Computed values

crystal; symmetry; theory; volume [Å³ per atom]
BaCu2InSeS3; Cm; DFT (r2SCAN); 23.1